Relaxed structures from a DFT study of the aqueous equilibrium [Bi(NO3)(H2O)7]²⁺ + NO3⁻ ⇌ [Bi(NO3)2(H2O)4]⁺ + 3 H2O; ligand, in any protonation state: nitrate

They can include metastable forms and fragments. Learned potentials proposed many of the starting structures.

A dissolved species (1 Bi, 12 H, 2 N and 12 O atoms, charge +1, singlet), relaxed in B3LYP-D4 in a continuum of water:
27
pbc="F F F"
Bi 0.074 0.135 -0.155
O -0.358 1.947 1.683
N -1.422 2.188 2.325
O -2.486 1.603 1.999
O -1.401 2.994 3.258
O 0.779 -2.323 0.27
N 1.234 -3.19 -0.537
O 1.367 -2.893 -1.75
O 1.539 -4.307 -0.117
O 2.179 -0.188 -1.509
O 1.883 0.164 1.595
O -1.62 -1.019 1.275
O -0.775 -1.089 -2.132
O 0.686 2.334 -1.155
O -2.11 1.19 -0.755
H 0.232 3.064 -0.699
H -2.704 0.559 -1.195
H 1.554 0.539 2.43
H -0.816 -0.529 -2.926
H -2.117 -0.302 1.721
H 2.197 0.381 -2.297
H -2.525 1.386 0.113
H -0.096 -1.775 -2.314
H 2.182 -0.737 1.809
H 1.635 2.527 -1.072
H 2.115 -1.106 -1.846
H -1.224 -1.557 1.982

A dissolved species (1 Bi, 8 H, 2 N and 10 O atoms, charge +1, singlet), relaxed in B3LYP-D4 in a continuum of water:
21
pbc="F F F"
Bi 0.009 0.001 0.008
O 0.303 1.395 2.144
N -0.92 1.425 2.479
O -1.736 0.822 1.717
O -1.294 2.006 3.486
O 0.651 -0.201 -2.475
N 0.959 -1.431 -2.444
O 0.847 -2.019 -1.325
O 1.342 -2.021 -3.442
O 0.046 -1.805 1.696
O 2.466 0.249 0.239
O -2.15 -0.656 -0.992
O -0.439 2.272 -0.869
H 0.014 -2.693 1.298
H -0.716 -1.759 2.3
H 2.926 0.189 -0.617
H 2.721 1.11 0.613
H -2.075 -1.431 -1.576
H -2.822 -0.889 -0.328
H -0.202 2.971 -0.235
H 0.07 2.466 -1.676

A dissolved species (1 Bi, 10 H, 2 N and 11 O atoms, charge +1, singlet), relaxed in B3LYP-D4 in a continuum of water:
24
pbc="F F F"
Bi -0.044 -0.345 0.162
O 0.867 -2.568 1.152
N 1.802 -2.072 1.851
O 1.917 -0.812 1.844
O 2.556 -2.782 2.503
O -0.109 0.749 -2.149
N -0.444 1.938 -2.459
O -0.287 2.322 -3.618
O -0.927 2.687 -1.58
O 0.683 1.949 0.684
O -1.131 -2.117 -1.195
O -2.318 0.657 -0.114
O 2.041 -0.739 -1.165
O -1.127 -0.433 2.42
H 0.149 2.534 0.107
H 0.475 2.206 1.599
H -1.451 -1.773 -2.048
H -0.517 -2.838 -1.42
H -2.159 1.549 -0.486
H -2.806 0.795 0.715
H 2.844 -0.503 -0.669
H 2.036 -0.164 -1.95
H -0.507 -0.649 3.137
H -1.541 0.408 2.68

A dissolved species (1 Bi, 12 H, 2 N and 12 O atoms, charge +1, singlet), relaxed in B3LYP-D4 in a continuum of water:
27
pbc="F F F"
Bi 0.008 0.039 -0.008
O -1.015 1.955 -1.315
N -1.467 3.075 -0.91
O -1.433 3.35 0.31
O -1.929 3.864 -1.733
O 1.018 -2.359 -0.218
N 0.63 -3.397 -0.834
O 1.445 -4.292 -1.078
O -0.567 -3.507 -1.18
O 0.266 -0.447 -2.481
O -1.84 0.808 1.518
O 0.517 -0.93 2.224
O 2.51 0.079 -0.411
O -1.972 -1.306 -0.538
O 0.999 2.094 1.101
H -0.102 0.267 -3.029
H 1.206 -0.497 -2.724
H -1.617 0.667 2.453
H -1.881 1.779 1.397
H 0.934 -0.297 2.834
H 1.136 -1.677 2.151
H 2.84 -0.836 -0.441
H 2.994 0.508 0.314
H -1.604 -2.199 -0.767
H -2.545 -1.429 0.237
H 1.199 1.941 2.04
H 0.271 2.748 1.089

A dissolved species with 12 outer waters (1 Bi, 36 H, 2 N and 24 O atoms, charge +1, singlet), relaxed in B3LYP-D4 in a continuum of water:
63
pbc="F F F"
Bi -0.017 0.561 0.543
O -1.325 2.076 2.364
N -2.474 1.835 2.819
O -3.433 1.671 2.032
O -2.644 1.758 4.049
O 0.836 -1.844 1.415
N 1.448 -2.775 0.819
O 2.241 -2.49 -0.111
O 1.266 -3.947 1.158
O 2.313 0.246 -0.193
O 1.276 1.043 2.656
O -2.013 -1.019 1.215
O -0.141 -0.361 -1.704
O 0.767 2.685 -0.144
O -2.169 1.533 -0.435
H 0.097 3.223 -0.64
H -2.667 0.949 -1.073
H 0.79 0.754 3.47
H -0.322 0.379 -2.343
H -2.83 -0.507 1.335
H 2.438 0.642 -1.105
H -2.756 1.65 0.347
H -0.909 -1.006 -1.702
H 2.181 0.638 2.657
H 1.063 3.209 0.658
H 2.396 -0.733 -0.303
H -1.788 -1.407 2.106
O -0.129 1.781 -3.316
H -0.546 2.572 -2.902
H -0.414 1.774 -4.241
O -1.192 3.691 -1.671
H -1.792 3.047 -1.219
H -1.645 4.546 -1.699
O -0.288 0.321 4.773
H -1.065 0.917 4.728
H 0.02 0.347 5.692
O 3.759 0.117 2.182
H 4.449 0.77 2.372
H 3.511 0.264 1.245
O 1.725 -4.06 -2.439
H 2.052 -3.763 -1.567
H 1.729 -3.222 -2.957
O 1.533 3.736 2.164
H 2.464 4.006 2.197
H 1.513 2.818 2.526
O -1.025 -2.043 3.495
H -0.236 -2.201 2.94
H -0.783 -1.255 4.032
O -2.053 -2.141 -1.329
H -1.671 -3.044 -1.486
H -2.068 -1.987 -0.359
O -3.578 -0.012 -2.122
H -3.432 0.226 -3.051
H -3.135 -0.882 -2.004
O -0.895 -4.545 -1.787
H -1.303 -5.051 -2.505
H 0.044 -4.397 -2.07
O 2.563 1.165 -2.704
H 1.675 1.524 -2.924
H 2.55 0.285 -3.13
O 1.711 -1.488 -3.508
H 1.037 -1.163 -2.869
H 1.288 -1.412 -4.377

A dissolved species with 12 outer waters (1 Bi, 32 H, 2 N and 22 O atoms, charge +1, singlet), relaxed in B3LYP-D4 in a continuum of water:
57
pbc="F F F"
Bi 0.953 -0.597 0.609
O 1.903 0.645 2.868
N 0.806 1.205 3.108
O -0.15 0.965 2.308
O 0.648 1.947 4.073
O 1.105 -1.365 -1.825
N 1.004 -2.624 -1.662
O 0.948 -3.042 -0.477
O 0.963 -3.379 -2.624
O 0.208 -2.103 2.51
O 3.392 -0.622 0.146
O -1.266 -0.781 -0.168
O 1.034 1.57 -0.312
H -0.332 -2.825 2.097
H -0.425 -1.647 3.115
H 3.617 -0.447 -0.809
H 3.822 0.108 0.662
H -1.606 -0.182 -0.888
H -1.981 -0.94 0.507
H 0.147 2.047 -0.332
H 1.41 1.637 -1.234
O -1.476 -3.834 1.206
H -1.052 -3.723 0.339
H -2.169 -3.141 1.241
O -2.625 2.177 1.919
H -3.22 1.436 1.721
H -1.785 1.749 2.183
O 4.028 -0.044 -2.408
H 3.89 -0.801 -2.998
H 3.323 0.603 -2.652
O -1.303 2.804 -0.5
H -1.691 2.187 -1.161
H -1.828 2.653 0.318
O -3.029 -1.513 1.676
H -3.972 -1.296 1.658
H -2.705 -1.31 2.59
O -0.237 -0.463 -6.482
H 0.626 -0.535 -6.922
H -0.661 -1.322 -6.637
O -2.075 0.779 -2.196
H -1.408 0.587 -2.907
H -2.947 0.606 -2.58
O 1.968 1.728 -2.819
H 1.244 1.295 -3.34
H 2.095 2.611 -3.198
O -0.017 0.211 -3.838
H 0.348 -0.548 -3.341
H -0.085 -0.071 -4.783
O -1.832 -1.057 4.073
H -1.935 -0.131 4.414
H -2.108 -1.638 4.797
O -2.11 1.537 4.907
H -2.635 1.926 4.186
H -1.203 1.851 4.727
O 4.385 1.405 1.687
H 4.418 2.247 1.208
H 3.585 1.463 2.241
